Calculated properties

## CrAs in P63/mmc
r2SCAN results
shear modulus: 68 GPa
Young's modulus: 166 GPa

## intermetallic Co4RhPt in C2
r2SCAN results
density: 12.07 g/cm³
energy above competing phases: 56 meV/atom
cohesive energy: 5.04 eV/atom
states at Fermi level: 0.82 per eV per atom

## marcasite-type FeSe2 in Pnnm
derived from r2SCAN and from the RPA on formation and cohesion (on r2SCAN's orbitals) results
excess of the RPA's formation energy over the functional's: -0.12 eV per atom

## Mg2Co6C (magnesium cobalt carbide) in Fm-3m
r2SCAN results
volume: 11.3 Å³/atom

## Fe2O3 in C2/m, double counting: following, bands: pbesol, kelvin: 600
PBEsol+DMFT at 600 K, paramagnetic results
gap of the paramagnet by DMFT: 3.8 eV
paramagnet's largest lasting local moment along one axis by DMFT: 4.72 μB
largest instantaneous local moment along one axis by DMFT: 4.75 μB
measured: Fe2O3 (α, R-3c): band gap 2.2 eV (pure)

## Ca3AlAs3 (calcium aluminum arsenide) in Pnma, light: lamp, lifetime: 1, gap: HSE06, bands: semilocal, shift: 0.4
HSE06, with r2SCAN's spin-orbit correction and a shift set by hand results
remark: with an input set by hand
theoretical band gap in the cell: 1.68 eV

## intermetallic TaMn2Fe6 in R-3, (22-43) surface plane
r2SCAN results
surface energy: 2.18 J/m2

## Al3RuO6 in P2/c
r2SCAN results
formation energy: -2.67 eV/atom